DFT results

When the reaction HfCl4 → HfCl3* + Cl* at a full inhibitor layer of p-toluidine (bound by toluidine → C7H8N* + ½ H2; 1.9 per nm²), less one molecule per cell, on clean (0001) facet of Ru (surface cell area 1.57 nm²) is calculated with r²SCAN+rVV10, the Bader partial charge on the reacting Hf atom in the transition-state structure is 2.22 e and the Bader partial charge on the reacting Cl atom in the transition-state structure is -0.58 e.

When the reaction O-H* + HfCl4 → O-HfCl3* + HCl at a full inhibitor layer of hexafluoroacetylacetone (enol) (bound by Hhfac + OH* → C5HO2F6* + H2O; 2.5 per nm²), less one molecule per cell, on a-HfO2 with an OH site density of 6.7 sites/nm² (surface cell area 1.19 nm²) is calculated with r²SCAN+rVV10 (remark: one patch of a glass that a learned potential made; the reference layer relaxed to a lower form), the Bader partial charge on the reacting Hf atom in the transition-state structure is 2.51 e and the Bader partial charge on the reacting Cl atom in the transition-state structure is -0.36 e.